Computed values

With revPBE, we obtain for tetragonal ZrSiS [P4/nmm] a C33 of 166 GPa, a C44 of 81.8 GPa and a C66 of 119 GPa.